First-principles data

amorphous InGaZnO4 with a low mass density of 5.24 g cm⁻³, O atom (bonded to 2 In, 1 Ga and 1 Zn; 3.46 Å from the defect) at an O vacancy holding one H (charge -1; as H on metal; the missing O was bonded to 1 In, 1 Ga and 1 Zn; nearest metals Ga at 1.5 Å, Zn at 1.7 Å, In at 2.3 Å, Zn at 3.0 Å and Zn at 3.3 Å)
functional: HSE06 on r²SCAN geometries
remark: such values missed their lab check; a learned potential made the glass; it may ionize in a larger cell; metals trap two of the electrons, and in HSE06 such forms are almost never as stable as charge +1; the sign means little, as η is near 1
nuclear quadrupole coupling constant C_Q of ¹⁷O: 2.43 MHz

amorphous 2:1:3 indium-gallium-zinc oxide, O atom (bonded to 1 In and 2 Zn; to 1 In and 3 Zn without the defect; 3.48 Å from the defect) at an O vacancy (charge +2; the missing O was bonded to 1 In, 1 Ga and 2 Zn; nearest metals Zn at 2.1 Å, Zn at 2.3 Å, In at 2.4 Å, Ga at 2.4 Å and Zn at 3.3 Å)
functional: LAK on r²SCAN geometries
remark: such values missed their lab check; a learned potential made the glass
nuclear quadrupole coupling constant C_Q of ¹⁷O: 2.54 MHz

amorphous 4:1:1 indium-gallium-zinc oxide, O atom (bonded to 3 In at 2.05 to 2.14 Å), melt-quench model no. 5, without defects
functional: HSE06 on r²SCAN geometries
remark: such values missed their lab check; a learned potential made the glass
nuclear quadrupole coupling constant C_Q of ¹⁷O: 3.19 MHz

Ga2O3 in the amorphous phase, O atom (bonded to 3 Ga; to 4 Ga without the defect; 2.36 Å from the defect) at interstitial H (charge -1; as a hydroxyl; nearest metals Ga at 2.3 Å, Ga at 2.3 Å, Ga at 2.4 Å, Ga at 2.5 Å and Ga at 2.9 Å)
functional: DFT (r2SCAN)
remark: such values missed their lab check; a learned potential made the glass; metals trap two of the electrons; includes a lasting rearrangement of the glass
nuclear quadrupole coupling constant C_Q of ¹⁷O: 4.26 MHz
electric-field-gradient (EFG) asymmetry η: 0.24

amorphous gallium-zinc oxide (1:5 Ga:Zn), O atom (bonded to 1 Ga and 3 Zn at 1.87 to 2.28 Å), melt-quench model no. 6, without defects
functional: HSE06 on r²SCAN geometries
remark: such values missed their lab check; a learned potential made the glass
nuclear quadrupole coupling constant C_Q of ¹⁷O: 3.39 MHz

amorphous indium-zinc oxide (5:1 In:Zn), O atom (bonded to 4 In; 3.32 Å from the defect) at interstitial H (charge -1; as H on metal; nearest metals In at 1.8 Å, In at 2.1 Å, In at 2.8 Å, In at 3.1 Å and In at 3.2 Å)
functional: DFT (r2SCAN)
remark: such values missed their lab check; a learned potential made the glass; usually not the lowest form at this charge
nuclear quadrupole coupling constant C_Q of ¹⁷O: 2.19 MHz
electric-field-gradient (EFG) asymmetry η: 0.69

amorphous 1:3:6 indium-gallium-zinc oxide, O atom (bonded to 1 In, 1 Ga and 1 Zn; 2.86 Å from the defect) at an O vacancy holding one H (charge -1; as H on metal; the missing O was bonded to 4 Zn; nearest metals Zn at 1.6 Å, Zn at 1.8 Å, Zn at 1.8 Å, Zn at 2.3 Å and Zn at 3.1 Å)
functional: DFT (r2SCAN)
remark: such values missed their lab check; a learned potential made the glass; metals trap two of the electrons, and in HSE06 such forms are almost never as stable as charge +1
nuclear quadrupole coupling constant C_Q of ¹⁷O: 5.57 MHz
electric-field-gradient (EFG) asymmetry η: 0.18

amorphous gallium-zinc oxide (1:1 Ga:Zn), O atom (bonded to 1 Ga and 2 Zn; 2.84 Å from the defect) at interstitial H (charge +1; as a hydroxyl; nearest metals Zn at 2.3 Å, Ga at 2.3 Å, Zn at 2.4 Å, Ga at 2.6 Å and Ga at 2.6 Å)
functional: HSE06 on r²SCAN geometries
remark: such values missed their lab check; a learned potential made the glass
nuclear quadrupole coupling constant C_Q of ¹⁷O: 4.53 MHz

amorphous 3:1:2 indium-gallium-zinc oxide, O atom (bonded to 1 In, 1 Ga and 1 Zn; 2.84 Å from the defect) at an O vacancy holding one H (charge -1; as H on metal; the missing O was bonded to 1 In and 2 Zn; nearest metals Zn at 1.8 Å, Zn at 2.0 Å, In at 2.1 Å, In at 3.3 Å and Ga at 3.4 Å)
functional: LAK on r²SCAN geometries
remark: such values missed their lab check; a learned potential made the glass; it may ionize in a larger cell; metals trap two of the electrons, and in HSE06 such forms are almost never as stable as charge +1
nuclear quadrupole coupling constant C_Q of ¹⁷O: 4.02 MHz

amorphous In-Ga-Zn oxide (In:Ga:Zn = 3:1:1), O atom (bonded to 1 In and 2 Zn; 2.95 Å from the defect) at an O vacancy with one H 2.7 Å away (charge -1; as H on metal; the missing O was bonded to 2 In and 1 Ga; the metals nearest to the vacant site are In at 1.5 Å, Ga at 1.7 Å, In at 2.9 Å, Zn at 3.2 Å and In at 3.3 Å)
functional: LAK on r²SCAN geometries
remark: such values missed their lab check; a learned potential made the glass; metals trap two of the electrons, and in HSE06 such forms are almost never as stable as charge +1; includes a lasting rearrangement of the glass
nuclear quadrupole coupling constant C_Q of ¹⁷O: 5.16 MHz

amorphous gallium-zinc oxide (1:2 Ga:Zn), O atom (bonded to 1 Ga and 3 Zn; 3.36 Å from the defect) at interstitial H (charge -1; as a hydroxyl; nearest metals Ga at 2.5 Å, Zn at 2.6 Å, Zn at 2.7 Å, Zn at 2.8 Å and Ga at 2.8 Å)
functional: DFT (r2SCAN)
remark: such values missed their lab check; a learned potential made the glass; metals trap two of the electrons, and in HSE06 such forms are almost never as stable as charge +1
nuclear quadrupole coupling constant C_Q of ¹⁷O: 3.19 MHz
electric-field-gradient (EFG) asymmetry η: 0.72

amorphous indium-gallium oxide (1:5 In:Ga), O atom (bonded to 4 Ga; 3.44 Å from the defect) at interstitial H (charge -1; as a hydroxyl; nearest metals Ga at 2.4 Å, Ga at 2.5 Å, Ga at 2.5 Å, Ga at 2.7 Å and Ga at 2.8 Å)
functional: HSE06 on r²SCAN geometries
remark: such values missed their lab check; a learned potential made the glass; metals trap two of the electrons, and in HSE06 such forms are almost never as stable as charge +1
nuclear quadrupole coupling constant C_Q of ¹⁷O: -2.92 MHz

amorphous 1:4:1 indium-gallium-zinc oxide, O atom (bonded to 1 In and 2 Ga at 1.86 to 2.18 Å), melt-quench model no. 8, without defects
functional: HSE06 on r²SCAN geometries
remark: such values missed their lab check; a learned potential made the glass; the sign means little, as η is near 1
nuclear quadrupole coupling constant C_Q of ¹⁷O: 4.73 MHz

amorphous indium-gallium oxide (1:2 In:Ga), O atom (neighbours In at 2.10 Å (which has 5 O), In at 2.15 Å (5 O), In at 2.16 Å (6 O); 2.56 Å from the defect) at interstitial H (charge -1; as H on metal; nearest metals In at 1.8 Å, Ga at 2.3 Å, Ga at 2.5 Å, In at 3.0 Å and In at 3.1 Å)
functional: HSE06 on r²SCAN geometries
remark: such values missed their lab check; a learned potential made the glass; usually not the lowest form at this charge
nuclear quadrupole coupling constant C_Q of ¹⁷O: 5.52 MHz
electric-field-gradient (EFG) asymmetry η: 0.42

amorphous indium-gallium oxide (1:1 In:Ga), O atom (neighbours Ga at 1.83 Å (which has 4 O), Ga at 1.86 Å (5 O), Ga at 2.05 Å (5 O); H at 2.28 Å; 2.28 Å from the defect) at interstitial H (charge -1; as H on metal; nearest metals Ga at 1.5 Å, Ga at 1.7 Å, Ga at 2.9 Å, In at 3.0 Å and In at 3.3 Å)
functional: LAK on r²SCAN geometries
remark: such values missed their lab check; a learned potential made the glass; usually not the lowest form at this charge
nuclear quadrupole coupling constant C_Q of ¹⁷O: 5.54 MHz
electric-field-gradient (EFG) asymmetry η: 0.51

amorphous In-Zn oxide (In:Zn = 2:1), O atom (bonded to 4 In at 2.14 to 2.28 Å), defect-free, quenched sample 6
functional: HSE06 on r²SCAN geometries
remark: such values missed their lab check; a learned potential made the glass
nuclear quadrupole coupling constant C_Q of ¹⁷O: -2.76 MHz

amorphous indium-gallium oxide (2:1 In:Ga), O atom (bonded to 2 In and 1 Ga; 3.42 Å from the defect) at an O vacancy (charge 0; the missing O was bonded to 2 In and 2 Ga; nearest metals In at 1.8 Å, Ga at 1.8 Å, In at 2.1 Å, Ga at 2.3 Å and Ga at 3.7 Å)
functional: DFT (r2SCAN)
remark: such values missed their lab check; a learned potential made the glass
nuclear quadrupole coupling constant C_Q of ¹⁷O: 5.60 MHz
electric-field-gradient (EFG) asymmetry η: 0.13

amorphous gallium-zinc oxide (5:1 Ga:Zn), O atom (bonded to 2 Ga and 1 Zn at 1.82 to 1.99 Å) (the higher in coupling of 2 such), melt-quench model no. 3, without defects
functional: DFT (r2SCAN)
remark: such values missed their lab check; a learned potential made the glass
nuclear quadrupole coupling constant C_Q of ¹⁷O: 6.29 MHz
electric-field-gradient (EFG) asymmetry η: 0.26

amorphous In-Ga-Zn oxide (In:Ga:Zn = 2:3:1), O atom (bonded to 1 In and 2 Ga at 1.83 to 2.16 Å), defect-free, quenched sample 3
functional: DFT (r2SCAN)
remark: such values missed their lab check; a learned potential made the glass
nuclear quadrupole coupling constant C_Q of ¹⁷O: 4.79 MHz
electric-field-gradient (EFG) asymmetry η: 0.38

amorphous In-Ga-Zn oxide (In:Ga:Zn = 2:1:1), O atom (bonded to 2 In, 1 Ga and 1 Zn; to 1 In, 1 Ga and 1 Zn without the defect; 2.54 Å from the defect) at an O vacancy with one H 3.7 Å away (charge -1; as H on metal; the missing O was bonded to 1 In, 1 Ga and 1 Zn; the metals nearest to the vacant site are In at 2.2 Å, In at 2.6 Å, Ga at 3.3 Å, Zn at 3.6 Å and Ga at 3.8 Å)
functional: DFT (r2SCAN)
remark: such values missed their lab check; a learned potential made the glass; it may ionize in a larger cell; metals trap two of the electrons, and in HSE06 such forms are almost never as stable as charge +1; includes a lasting rearrangement of the glass
nuclear quadrupole coupling constant C_Q of ¹⁷O: -3.40 MHz
electric-field-gradient (EFG) asymmetry η: 0.73

amorphous 5:1:6 indium-gallium-zinc oxide, O atom (bonded to 1 In and 3 Zn; 2.59 Å from the defect) at interstitial H (charge -1; as H on metal; nearest metals Zn at 1.7 Å, Zn at 1.8 Å, Zn at 2.9 Å, Zn at 2.9 Å and In at 3.1 Å)
functional: DFT (r2SCAN)
remark: such values missed their lab check; a learned potential made the glass; usually not the lowest form at this charge
nuclear quadrupole coupling constant C_Q of ¹⁷O: 1.72 MHz
electric-field-gradient (EFG) asymmetry η: 0.80

amorphous 4:2:3 indium-gallium-zinc oxide, O atom (neighbours Zn at 1.96 Å (which has 3 O), Zn at 2.00 Å (4 O), In at 2.16 Å (5 O), In at 2.20 Å (4 O); 2.58 Å from the defect) at an O vacancy (charge 0; the missing O was bonded to 2 In and 1 Zn; nearest metals In at 1.8 Å, Zn at 2.0 Å, In at 2.1 Å, In at 3.5 Å and Ga at 3.5 Å)
functional: LAK on r²SCAN geometries
remark: such values missed their lab check; a learned potential made the glass
nuclear quadrupole coupling constant C_Q of ¹⁷O: -2.11 MHz
electric-field-gradient (EFG) asymmetry η: 0.65

amorphous 2:1:2 indium-gallium-zinc oxide, O atom (bonded to 2 In and 1 Ga; 3.11 Å from the defect) at an O vacancy holding one H (charge +1; as H on metal; the missing O was bonded to 1 In, 1 Ga and 1 Zn; nearest metals Ga at 1.7 Å, In at 2.3 Å, Zn at 2.4 Å, In at 3.3 Å and Zn at 3.3 Å)
functional: DFT (r2SCAN)
remark: such values missed their lab check; a learned potential made the glass
nuclear quadrupole coupling constant C_Q of ¹⁷O: 4.93 MHz
electric-field-gradient (EFG) asymmetry η: 0.19

amorphous indium-zinc oxide (1:5 In:Zn), O atom (bonded to 1 In and 3 Zn; 3.24 Å from the defect) at an O vacancy holding one H (charge +1; as H on metal; the missing O was bonded to 1 In and 3 Zn; nearest metals In at 2.0 Å, Zn at 2.1 Å, Zn at 2.3 Å, Zn at 3.1 Å and Zn at 3.2 Å)
functional: DFT (r2SCAN)
remark: such values missed their lab check; a learned potential made the glass
nuclear quadrupole coupling constant C_Q of ¹⁷O: 2.83 MHz
electric-field-gradient (EFG) asymmetry η: 0.52